Simulation summary

Task: estimate the DD-PBE0 on HSE06 geometries result for Bi on Si's site next to interstitial N in diamond cubic Si [Fd-3m] (charge +1, spin 1/2, about Cs symmetry, nucleus: Si with 3 Si at 2.34 Å and 1 Bi at 2.71 Å, 6.0 Å from the atom with the most spin) (remark: sensitive to the k-mesh; the isotropic part lacks core polarization).
Answer: Fermi-contact hyperfine coupling a for silicon-29 -58.8 MHz and axial spin-dipolar term b of the ²⁹Si A-tensor (A∥ = a<sub>iso</sub> + 2b) -19.8 MHz

Task: estimate the DD-PBE0 on HSE06 geometries result for a F substitutional on C next to an Al substitutional on Si (FC–AlSi) in 4H-SiC (4H polytype, charge +1, spin 1/2, on the hexagonal site of Si and the quasi-cubic site of C, about Cs symmetry, nucleus: Si with 4 C at 1.87 to 1.91 Å, 2.89 Å from the atom with the most spin, mean of 2 alike) (remark: this charge is never the stable one; the isotropic part lacks core polarization).
Answer: Fermi-contact hyperfine coupling a for silicon-29 -26.6 MHz and axial spin-dipolar term b of the ²⁹Si A-tensor (A∥ = a<sub>iso</sub> + 2b) -1.16 MHz

Task: estimate the DD-PBE0 on HSE06 geometries result for a Mg substitutional on Si next to a Ge substitutional on Si (MgSi–GeSi) in beta-Si<sub>3</sub>N<sub>4</sub> [P6<sub>3</sub>/m] (charge -1, spin 1/2, about Cs symmetry, nucleus: Si with 4 N at 1.65 to 1.77 Å, 3.48 Å from the atom with the most spin, mean of 2 alike) (remark: the isotropic part lacks core polarization).
Answer: Fermi-contact hyperfine coupling a for silicon-29 3.20 MHz and axial spin-dipolar term b of the ²⁹Si A-tensor (A∥ = a<sub>iso</sub> + 2b) -0.44 MHz

Q: What does HSE06 give for La on Hf's site next to La on Hf's site in HfSiO4 [I41/amd] (charge 0, spin 1, about C1 symmetry, nucleus: Si with 4 O at 1.59 to 1.65 Å, 1.65 Å from the atom with the most spin) (remark: the defect's images may have set the spin's place; the isotropic part lacks core polarization)?
A: The Fermi-contact hyperfine coupling a for silicon-29 is 12.6 MHz and the axial spin-dipolar term b of the ²⁹Si A-tensor (A∥ = a<sub>iso</sub> + 2b) is -0.48 MHz.